Calculated properties

Si0.5Ge0.5(100), with OH on each dimer's Si and H on its Ge, on alternate sides of the row, F atom (in F4S, which has no bond to the surface; bonded to S; one of 2 alike) of reacted SF6 (split into F4S (with no bond to the surface) and 2 × F (on Si)), coverage 0.82 per nm²
functional: r2SCAN ΔSCF on r2SCAN+rVV10 geometries
remark: not checked against measurements; one random arrangement of the alloy; other products may be lower
initial-state component of the F 1s binding energy shift with respect to F bound to S in gaseous SF6: 0.11 eV

(0001)-oriented wurtzite-phase ZnO, surface-hydroxylated to 5.6 bridging OH groups/nm², F atom (bonded to Cl) of intact adsorbed ClF3, adsorbed at an areal density of 0.92/nm²
functional: r2SCAN ΔSCF on r2SCAN+rVV10 geometries
remark: not checked against measurements; the slab has an unscreened polarization field; partly dissociated, with a bond stretched by over 18%; at best metastable, as a reacted form is lower; a bond of the surface opens
initial-state part of the F 1s shift (relative to F bonded to Cl in gaseous ClF3, 1.71 Å from its heavy neighbour): -1.64 eV